DFT results

a fit to the RPA's screening (on r²SCAN's bands) run on Rb2Se3 in Cmc21 finished: reciprocal screening length = 1.14 Å⁻¹
a fit to the RPA's screening (on r²SCAN's bands) run on KSiBO4 in #159 finished: reciprocal screening length = 1.45 Å⁻¹
a fit to the RPA's screening (on r²SCAN's bands) run on defect chalcopyrite zinc thiogallate in #82 finished: reciprocal screening length = 1.27 Å⁻¹
a fit to the RPA's screening (on r²SCAN's bands) run on Ba2AsI in #166 finished: reciprocal screening length = 1.13 Å⁻¹
a fit to the RPA's screening (on r²SCAN's bands) run on Mg2ZnP2 in #164 finished: reciprocal screening length = 1.22 Å⁻¹
a fit to the RPA's screening (on r²SCAN's bands) run on K2Be3SiAs4 in #8 finished: reciprocal screening length = 1.21 Å⁻¹
a fit to the RPA's screening (on r²SCAN's bands) run on Cs2TlCl3 in #164 finished: reciprocal screening length = 1.24 Å⁻¹
a fit to the RPA's screening (on r²SCAN's bands) run on Li3InBr6 in #12 finished: reciprocal screening length = 1.19 Å⁻¹
a fit to the RPA's screening (on r²SCAN's bands) run on NaTl2LuF6 in #225 finished: reciprocal screening length = 1.29 Å⁻¹
a fit to the RPA's screening (on r²SCAN's bands) run on Be4In3Al5S16 in #166 finished: reciprocal screening length = 1.31 Å⁻¹
a fit to the RPA's screening (on r²SCAN's bands) run on chalcopyrite lithium aluminum telluride finished: reciprocal screening length = 1.11 Å⁻¹